r²SCAN+rVV10 run on GaGe2Sb (I-42d) (remark: the crystal is unstable) finished: decomposition energy for release of solid Sb = -0.03 eV per Sb atom